formula, symmetry, case, theory, remark, result
Al2ScN3, "I-4m2, no. 119", -, HSE06 hybrid DFT, -, calculated E_gap 3.6 eV
InScY2N4, "P4/mmm, no. 123", ε_biax = -0.5% in the (001) plane, M06-2X, doubtful, calculated E_gap 4.0 eV
MnCsAs, "P4/nmm, no. 129", -, DFT-LDA, not the ground state, net magnetic moment μ 0.6 Bohr magnetons per atom
Hf3Te2, "I4/mmm, no. 139", -, rev-vdW-DF2, -, E_f -0.6 eV per atom
AgSnSb, F-43m, +1.5% uniaxial strain along [001], DFT-LDA, -, strain energy 0.563 meV/atom; stress along the uniaxial loading direction (positive for tension) 0.711 GPa
InCdPS, "R3m, no. 160", -, DFT (PBEsol), -, calculated E_gap 0.6 eV
Al5Cu2Ru3, "P4/mmm, no. 123", -, MACE-MPA-0 (machine-learned potential), -, c44 90.55 GPa; polycrystalline Poisson's ratio ν (Hill average) 0.266; aggregate compressional wave velocity VP 6.258 km s⁻¹; aggregate shear-wave velocity VS 3.536 km s⁻¹; ΘD (elastic) 492.2 K
Hf2Zr3In, P4/mmm, -, rSCAN, doubtful: it includes the strain energy of another functional's geometry, E_f -0.1 eV per atom